At the HSE06 hybrid DFT level, MnCo2Al [Fm-3m] (remark: doubtful) shows a wavenumber of the lowest-lying optical phonon at the Brillouin zone centre (negative if imaginary) of 181.7 cm⁻¹. At the HSE06+D3(BJ) level, rhombohedral Bi2Se3 [R-3m] (+1.2% uniaxial strain along [11-20]) shows a wavenumber of the lowest-lying optical phonon at the Brillouin zone centre (negative if imaginary) of 43.84 cm⁻¹.